DFT results

[r²SCAN+SOC] BaCaMgAu2 (I-4m2), neutral Au vacancy, simulation box of 25 atoms: density of electronic states g(E) within roughly 0.4 eV on either side of the Fermi level = 0.604 states/eV per atom
[DFT (PBEsol)] AgGa2Se4 (I-4), Ge-on-Ga substitution (site 1 of 2), 1 of 10 replaced: density of electronic states g(E) within roughly 0.4 eV on either side of the Fermi level = 0.590 states/eV per atom
[TM] La4Ru4AlGa (C2): density of electronic states g(E) within roughly 0.4 eV on either side of the Fermi level = 0.686 states/eV per atom, mixing energy relative to La2Ru2Al and La2Ru2Ga in the C2/c structure = 0.327 meV per atom
[hybrid DFT (HSE06)] fcc Fe, substitutional Co, doped with 6.25% cobalt: density of electronic states g(E) within roughly 0.4 eV on either side of the Fermi level = 0.568 states/eV per atom, spin polarisation near the Fermi level = -64.69 %, M_tot per cell = 47.5 Bohr magnetons, maximum local spin moment = 3.184 Bohr magnetons
[TM] Y3AgIn5 (P31m), neutral interstitial H atom, simulation box of 27 atoms: density of electronic states g(E) within roughly 0.4 eV on either side of the Fermi level = 0.439 states/eV per atom
[DFT (r2SCAN)] ordered W0.8Mo0.2Si2 (Immm): density of electronic states g(E) within roughly 0.4 eV on either side of the Fermi level = 0.097 states/eV per atom
[DFT (r2SCAN)] MgRh2PtB (P4/mmm), neutral B vacancy, simulation box of 30 atoms: density of electronic states g(E) within roughly 0.4 eV on either side of the Fermi level = 0.761 states/eV per atom
[r²SCAN+SOC] Ti5GeSi2 (Fmmm), neutral Ti vacancy (11-fold site), simulation box of 32 atoms: density of electronic states g(E) within roughly 0.4 eV on either side of the Fermi level = 0.968 states/eV per atom